DFT results

[HSE06] Sc₃InGaN₅ (space group R3m, rhombohedral), Ge dopant on an In site, 1 in 4 (remark: doubtful: it includes the strain energy of another functional's geometry): substitutional energy = 0.6 eV
[PBEsol] Ba₄Mg₅Y (space group P4/mmm, tetragonal), (110) slab, 8.7 Å film: density of states within about 0.2 eV of the Fermi energy = 1.291 states/eV per atom
[HSEsol] Cd₃HgS₃Se (space group Cm, monoclinic), (010) slab, 6.3 Å film: theoretical energy band gap = 2.5 eV
[r2SCAN+SOC] CaRuRhC₂ (space group I4̄m2, tetragonal), (100) slab, 11.1 Å film: density of states within about 0.2 eV of the Fermi energy = 0.310 states/eV per atom
[r2SCAN] Ca₂Ru₃O₈ (space group P1, triclinic), Sb dopant on a Ru site (site 2 of 3), 1 in 6: a = 5.014 Å, lattice parameter b = 6.213 Å, unit-cell parameter c = 6.357 Å, mean dopant–neighbour distance over the 6 closest atoms = 2.007 Å, change in cell volume per atom = 1.283 %
[r2SCAN+D3(BJ)] AuIn₃SnSb (space group Pmm2, orthorhombic), Bi dopant on a Sn site, 1 in 4: density of states within about 0.4 eV of the Fermi energy = 0.456 states/eV per atom
[PBEsol] ScPt₃Al₂ (space group P6₃/mmc, hexagonal), (101̄0) slab, 11.1 Å film: E_surf = 2.1 J/m^2
[rev-vdW-DF2] ZrSnPtSe₅S (space group Cm, monoclinic): E_form = -0.7 eV atom⁻¹